First-principles data

crystal; case; method; remark; initial-state ΔBE(Zn 1s) vs. the Zn mean in the defect-free film [eV]; change in the atom's initial-state Zn 1s binding energy on introducing the defect [eV]
amorphous InGaZnO4 of low density (5.53 g/cm³); "Zn atom (bonded to 4 O; 3.47 Å from the defect) at an O vacancy holding two H (charge +2; as one H on metal and a hydroxyl; the missing O was bonded to 2 In, 1 Ga and 1 Zn; nearest metals Ga at 1.7 Å, Zn at 2.0 Å, In at 2.6 Å, In at 2.9 Å and Ga at 3.1 Å)"; DFT (r2SCAN); "not checked against measurements; a learned potential made the glass; without the cell's charged background, about 0.2 eV higher per unit of positive charge; with the core hole its sign may differ"; 0.00; 0.02